Calculated properties

At the r²SCAN+rVV10 level, a single P adatom on monolayer MoSe2 shows a distance to the nearest Se atom (at its lowest site) of 2.17 Å, a height above the clean surface's outermost atom (at its lowest site) of 2.12 Å, a Bader charge (at its lowest site) of 0.08 e and a magnitude of its Hirshfeld spin moment (at its lowest site) of 0.80 μB. At the r²SCAN+rVV10 level, a lone Bi adatom on an octahedrally coordinated (1T) PtSe2 monolayer shows a distance to the nearest Se atom (at the easiest hop's saddle) of 3.06 Å, a height above the clean surface's outermost atom (at the easiest hop's saddle) of 2.60 Å, a Bader charge (at the easiest hop's saddle) of 0.23 e and a magnitude of its Hirshfeld spin moment (at the easiest hop's saddle) of 2.18 μB. According to r²SCAN+rVV10, a single Al adatom on monolayer WSe2 (remark: the program warned about an electronic state) has a distance to the nearest Se atom (at its lowest site) of 2.64 Å, a height above the clean surface's outermost atom (at its lowest site) of 1.96 Å, a Bader charge (at its lowest site) of 0.75 e and a magnitude of its Hirshfeld spin moment (at its lowest site) of 0.17 μB.